Computed values

Crystal	Space group	Case	Method	Largest atomic spin magnetic moment [Bohr magnetons]
Ga4Ti2Er	I4/mmm, #139	(001)-plane biaxial strain: +1.5%, cell clamped out of plane	GGA-PBEsol	2.531